Simulation summary

Formula  Symmetry  System  Theory  Remark  Mean outward NN displacement Δr around the defect [Å]  Maximum displacement of a host atom from its unrelaxed position [Å]
RuPtZnAl  F-43m  neutral Al-on-Ru antisite, 32-atom cell  r2SCAN meta-GGA  -  0.083  0.115
ordered CdSe0.25Te0.75  Pm  neutral Va_Cd (site 6 of 8), 32-atom cell  r2SCAN meta-GGA  -  -0.197  0.338
AgCo4Se8  I-4m2  neutral Va_Se (3-fold site), 26-atom cell  r2SCAN meta-GGA  -  0.158  0.164
AlAs3In3Sb  Pmm2  neutral Al_Sb, 32-atom cell  r2SCAN meta-GGA  -  -0.076  0.201
Hf3Ir2Mn  P4/mmm  neutral Va_Mn, 24-atom cell  r2SCAN meta-GGA  -  -0.028  0.071
ordered In0.75Ga0.25Te  Pmmm  neutral Va_Te (site 3 of 3), 32-atom cell  DFT (PBEsol)  -  -0.243  1.468
Ir3O8Ru  Immm  neutral Va_O (site 1 of 3), 24-atom cell  r2SCAN meta-GGA  -  -0.108  0.190
Al5InP5Sb  Cm  neutral Sb_Al (site 4 of 5), 36-atom cell  r2SCAN meta-GGA  -  0.221  0.371
GePtTe  P2_13  neutral Va_Ge, 24-atom cell  r2SCAN meta-GGA  -  -0.007  0.321
La2NiO6Ti  R-3  neutral Ni_La, 30-atom cell  r2SCAN meta-GGA  not the ground state  -0.266  0.271
Ga6Sr  P4/mmm  neutral Va_Ga (3-fold site), 28-atom cell  DFT (PBEsol)  -  -0.502  1.000
In2PdRh3Y2  P3m1  neutral In_Pd, 32-atom cell  r2SCAN meta-GGA  -  0.045  0.183